r²SCAN gives the (010) surface of Y2TlPb3 in Cmmm a WF of 3.50 eV. r²SCAN predicts that the (001) surface of Zr3Ga3Al in C2/m has a WF of 4.72 eV. r²SCAN predicts that AlTaZn₂(221) in P4/mmm, no. 123 has a WF of 4.42 eV. r²SCAN predicts that Ge₄Ti₃Zr₂(100) in P2₁/c, no. 14 has a WF of 4.78 eV. r²SCAN gives C₃NZr₄(01-18) in R-3m, no. 166 a WF of 3.27 eV. r²SCAN predicts that the (001) surface of SrRu2Ga2C in P4/mmm has a WF of 2.29 eV. r²SCAN predicts that Ag₃CdMg₆(100) in P2₁/m, no. 11 has a WF of 3.73 eV. r²SCAN gives C₂GaV₅(103) in Immm, no. 71 a WF of 4.94 eV. r²SCAN gives BN₃Ti₄(101) in C2/m, no. 12 a WF of 3.37 eV. r2SCAN+rVV10 gives the (110) surface of Y4CN in Imma a WF of 2.74 eV. r²SCAN gives the (10-12) surface of Fe2Co3Ge in P-3m1 a WF of 4.79 eV. r²SCAN gives the (110) surface of Mg4Ag5Cd in P4/mmm a WF of 4.16 eV. r²SCAN gives Am₂MnN₃(001) in Immm, no. 71 a WF of 2.92 eV. r²SCAN predicts that BBeMo₂(010) in Amm2, no. 38 has a WF of 4.09 eV. r²SCAN gives Co₅Ni₄(301) in I4/mmm, no. 139 a WF of 4.97 eV. r²SCAN gives AgAlMg₂(331) in Fm-3m, no. 225 a WF of 3.89 eV. r²SCAN gives the (210) surface of CaPdCu in Pnma a WF of 3.38 eV. r²SCAN predicts that Ac₄InTe₃(201) in Cmmm, no. 65 has a WF of 2.95 eV. r2SCAN+rVV10 predicts that C₃Hf₄Sn(10-12) in P6₃/mmc, no. 194 has a WF of 3.69 eV. r²SCAN predicts that the (130) surface of Ta3GaC in Cmcm has a WF of 4.53 eV. r²SCAN predicts that the (0001) surface of Zr2C in P-3m1 has a WF of 3.69 eV. r2SCAN+rVV10 predicts that Hf₆NZr₃(110) in Cmc2₁, no. 36 has a WF of 3.67 eV. r²SCAN gives B₂Nb₂W(201) in P4/mbm, no. 127 a WF of 4.48 eV. r²SCAN gives γ′-trinickel aluminide(111) in Pm-3m, no. 221 a WF of 4.84 eV.